Calculated properties

With PBE, we obtain for O₃SiZn (R32) a Hill shear modulus of 79.13 GPa, a Hill-averaged Young's modulus of 210.9 GPa, a C11 of 333.9 GPa, a C12 of 205.0 GPa and a C13 of 100.7 GPa. With PET-OMat-S (machine-learned potential), we obtain for C₆MoTa₅ (C2/m) (remark: without LO-TO splitting) a highest-frequency Γ mode without LO–TO splitting of 667 1/cm. Calculations on trigonal FOY (+2.4% biaxial strain in the (0001) plane) with PBEsol yield an ε⊥ (normal to the (0001) plane) of -2.184 %. Calculations on BaMn₂O₆Sr (P6̄m2) with PBE0 (remark: not the ground state) yield a net magnetic moment μ of 0.6 μ_B/atom. With PBE, we obtain for MoP₄TaW₂ (Pmm2) a volume per atom of 15 Å³/atom. Calculations on AlB2-type B₂Y (P6/mmm) (+2.4% biaxial strain in the (0001) plane, other dimensions held) with PBE yield an average nearest-neighbour interatomic distance of 2.210 Å, a shortest bond length from Y to its first coordination sphere of 2.738 Å and a distance from Y to its farthest first-shell neighbor of 2.738 Å. With PBEsol, we obtain for ordered ZnS₀.₅Se₀.₅ (Cm) a heat of formation of -0.7 eV atom⁻¹. With SCAN, we obtain for Hg₂Pb₂SeTe₃ (Pm) (remark: doubtful: it includes the strain energy of another functional's geometry) a heat of formation of -0.2 eV atom⁻¹.